DFT results

HSE06 on r2SCAN geometries predicts that an O atom (bonded to 2 In and 1 Ga; 3.30 Å from the defect) at interstitial H (charge +1; as a hydroxyl; nearest metals Zn at 2.4 Å, Zn at 2.5 Å, Ga at 2.6 Å, In at 2.8 Å and Zn at 2.8 Å) in a-InGaZnO4 cooled at a rate of 270 × 10¹² K/s (remark: such values missed their lab check; a learned potential made the glass; includes a lasting rearrangement of the glass) has a ¹⁷O quadrupole coupling C_Q (eQV_zz/h) of 5.18 MHz.